Relaxed structures from a DFT study of the etch step (*Ge)(*GeH)GeCl2 + Cl(g) → (*GeH)GeCl3 + *Ge• (Cl• breaking the Ge-Ge back bond; once the site has reacted with 1 HCl) on Ge(110), with one H on each top Ge atom

They can include metastable forms and reference structures, such as a clean host or a free molecule. Learned potentials proposed many of the starting structures, and made any amorphous part.

A slab (Cl3Ge60H24, net moment 1 μB), relaxed in r2SCAN+rVV10 with the first 24 atoms held:
87
Lattice="11.9997 0 0 0 11.3135 0 0 0 25" pbc="T T F"
H 2 0.518 6
H 6 0.518 6
H 10 0.518 6
H 0 3.724 6
H 4 3.724 6
H 8 3.724 6
H 2 6.175 6
H 6 6.175 6
H 10 6.175 6
H 0 9.381 6
H 4 9.381 6
H 8 9.381 6
Ge 2 1.414 7.253
Ge 6 1.414 7.253
Ge 10 1.414 7.253
Ge 0 2.828 7.253
Ge 4 2.828 7.253
Ge 8 2.828 7.253
Ge 2 7.071 7.253
Ge 6 7.071 7.253
Ge 10 7.071 7.253
Ge 0 8.485 7.253
Ge 4 8.485 7.253
Ge 8 8.485 7.253
Ge 2.005 0.003 9.229
Ge 7.997 4.246 9.225
Ge 11.998 4.241 9.234
Ge 2 5.653 9.236
Ge 5.996 5.655 9.234
Ge 9.999 5.655 9.228
Ge 0.008 9.903 9.23
Ge 3.999 9.898 9.239
Ge 7.997 9.899 9.237
Ge 6 11.309 9.234
Ge 10 11.31 9.232
Ge 4 4.238 9.25
Ge 1.998 1.415 11.22
Ge 6.008 1.4 11.244
Ge 9.992 1.414 11.22
Ge 4.012 2.811 11.25
Ge 7.996 2.833 11.208
Ge 11.995 2.826 11.225
Ge 1.999 7.055 11.239
Ge 5.988 7.071 11.226
Ge 10.008 7.085 11.205
Ge 0.004 8.488 11.218
Ge 3.995 8.488 11.235
Ge 7.989 8.483 11.228
Ge 4.053 4.237 13.249
Ge 11.997 4.227 13.225
Ge 8.037 4.285 13.163
Ge 2.009 5.633 13.244
Ge 6.031 5.68 13.236
Ge 10.028 5.685 13.192
Ge 4 9.903 13.243
Ge 7.972 9.895 13.234
Ge 11.978 9.904 13.205
Ge 1.99 11.295 13.188
Ge 9.968 11.302 13.202
Ge 5.988 0.008 13.251
Ge 1.875 1.363 15.171
Ge 9.911 1.405 15.172
Ge 11.907 2.77 15.181
Ge 8.095 2.99 15.19
Ge 1.981 7.095 15.195
Ge 5.996 7.094 15.22
Ge 10.002 7.087 15.182
Ge 3.984 8.465 15.209
Ge 8.002 8.467 15.207
Ge 11.989 8.484 15.176
H 6.727 2.327 15.349
Ge 3.601 3.059 15.374
H 2.918 4.156 16.222
H 1.895 0.454 16.407
H 9.896 0.532 16.437
H 11.954 3.65 16.443
H 8.331 3.957 16.351
H 10.029 6.177 16.422
H 11.994 9.381 16.426
H 1.939 6.239 16.472
H 5.992 6.169 16.45
H 3.959 9.347 16.465
H 8.03 9.363 16.457
Cl 5.887 0.31 17.139
Ge 4.863 2.215 17.3
Cl 6.191 3.547 18.353
Cl 3.291 1.841 18.744

A slab (Cl3Ge60H24, net moment 1 μB), relaxed in r2SCAN+rVV10 with the first 24 atoms held:
87
Lattice="11.9997 0 0 0 11.3135 0 0 0 27.5" pbc="T T F"
H 2 0.518 6
H 6 0.518 6
H 10 0.518 6
H 0 3.724 6
H 4 3.724 6
H 8 3.724 6
H 2 6.175 6
H 6 6.175 6
H 10 6.175 6
H 0 9.381 6
H 4 9.381 6
H 8 9.381 6
Ge 2 1.414 7.253
Ge 6 1.414 7.253
Ge 10 1.414 7.253
Ge 0 2.828 7.253
Ge 4 2.828 7.253
Ge 8 2.828 7.253
Ge 2 7.071 7.253
Ge 6 7.071 7.253
Ge 10 7.071 7.253
Ge 0 8.485 7.253
Ge 4 8.485 7.253
Ge 8 8.485 7.253
Ge 2.005 0.003 9.229
Ge 7.997 4.246 9.225
Ge 11.998 4.241 9.234
Ge 2 5.653 9.236
Ge 5.996 5.655 9.234
Ge 9.999 5.655 9.228
Ge 0.008 9.903 9.23
Ge 3.999 9.898 9.239
Ge 7.997 9.899 9.237
Ge 6 11.309 9.234
Ge 10 11.31 9.232
Ge 4 4.238 9.25
Ge 1.998 1.415 11.22
Ge 6.008 1.4 11.244
Ge 9.992 1.414 11.22
Ge 4.012 2.811 11.25
Ge 7.996 2.833 11.208
Ge 11.995 2.826 11.225
Ge 1.999 7.055 11.239
Ge 5.988 7.071 11.226
Ge 10.008 7.085 11.205
Ge 0.004 8.488 11.218
Ge 3.995 8.488 11.235
Ge 7.989 8.483 11.228
Ge 4.053 4.237 13.249
Ge 11.997 4.227 13.225
Ge 8.037 4.285 13.163
Ge 2.009 5.633 13.244
Ge 6.031 5.68 13.236
Ge 10.028 5.685 13.192
Ge 4 9.903 13.243
Ge 7.972 9.895 13.234
Ge 11.978 9.904 13.205
Ge 1.99 11.295 13.188
Ge 9.968 11.303 13.202
Ge 5.988 0.008 13.251
Ge 1.875 1.363 15.171
Ge 9.911 1.405 15.172
Ge 11.907 2.77 15.181
Ge 8.095 2.99 15.191
Ge 1.981 7.095 15.195
Ge 5.996 7.094 15.22
Ge 10.002 7.087 15.182
Ge 3.984 8.465 15.209
Ge 8.002 8.467 15.207
Ge 11.989 8.484 15.176
H 6.727 2.327 15.349
Ge 3.601 3.059 15.374
H 2.918 4.156 16.222
H 1.896 0.454 16.407
H 9.896 0.532 16.437
H 11.954 3.65 16.443
H 8.331 3.957 16.351
H 10.029 6.177 16.422
H 11.994 9.381 16.426
H 1.939 6.239 16.472
H 5.992 6.169 16.45
H 3.959 9.347 16.465
H 8.03 9.363 16.457
Cl 5.887 0.31 17.139
Ge 4.863 2.215 17.3
Cl 6.191 3.547 18.353
Cl 3.291 1.841 18.744

A slab (Cl3Ge60H24, net moment 1 μB), relaxed in r2SCAN+rVV10 with the first 24 atoms held:
87
Lattice="11.9997 0 0 0 11.3135 0 0 0 27.5" pbc="T T F"
H 2 0.518 6
H 6 0.518 6
H 10 0.518 6
H 0 3.724 6
H 4 3.724 6
H 8 3.724 6
H 2 6.175 6
H 6 6.175 6
H 10 6.175 6
H 0 9.381 6
H 4 9.381 6
H 8 9.381 6
Ge 2 1.414 7.253
Ge 6 1.414 7.253
Ge 10 1.414 7.253
Ge 0 2.828 7.253
Ge 4 2.828 7.253
Ge 8 2.828 7.253
Ge 2 7.071 7.253
Ge 6 7.071 7.253
Ge 10 7.071 7.253
Ge 0 8.485 7.253
Ge 4 8.485 7.253
Ge 8 8.485 7.253
Ge 2.005 0.003 9.229
Ge 7.997 4.246 9.225
Ge 11.998 4.241 9.234
Ge 2 5.653 9.236
Ge 5.996 5.656 9.234
Ge 9.999 5.655 9.228
Ge 0.008 9.903 9.23
Ge 3.999 9.898 9.239
Ge 7.997 9.899 9.237
Ge 6 11.309 9.234
Ge 10 11.31 9.232
Ge 4 4.238 9.25
Ge 1.998 1.415 11.22
Ge 6.008 1.4 11.245
Ge 9.992 1.414 11.22
Ge 4.012 2.811 11.25
Ge 7.996 2.833 11.208
Ge 11.995 2.826 11.225
Ge 1.999 7.055 11.239
Ge 5.988 7.071 11.226
Ge 10.008 7.085 11.205
Ge 0.004 8.488 11.218
Ge 3.995 8.488 11.235
Ge 7.989 8.483 11.228
Ge 4.053 4.237 13.248
Ge 11.997 4.227 13.225
Ge 8.037 4.285 13.163
Ge 2.009 5.633 13.244
Ge 6.031 5.68 13.236
Ge 10.028 5.685 13.192
Ge 4 9.903 13.243
Ge 7.972 9.895 13.234
Ge 11.978 9.904 13.205
Ge 1.99 11.295 13.188
Ge 9.968 11.303 13.202
Ge 5.988 0.008 13.251
Ge 1.875 1.363 15.171
Ge 9.911 1.405 15.172
Ge 11.907 2.77 15.181
Ge 8.095 2.99 15.191
Ge 1.981 7.095 15.195
Ge 5.996 7.094 15.22
Ge 10.002 7.087 15.182
Ge 3.984 8.465 15.209
Ge 8.002 8.467 15.207
Ge 11.989 8.484 15.176
H 6.727 2.327 15.349
Ge 3.601 3.059 15.374
H 2.918 4.156 16.222
H 1.896 0.454 16.407
H 9.896 0.532 16.437
H 11.954 3.65 16.443
H 8.331 3.957 16.351
H 10.029 6.178 16.422
H 11.994 9.382 16.426
H 1.939 6.239 16.472
H 5.992 6.169 16.45
H 3.959 9.347 16.465
H 8.03 9.363 16.457
Cl 5.887 0.311 17.14
Ge 4.862 2.216 17.3
Cl 6.191 3.548 18.353
Cl 3.29 1.843 18.744
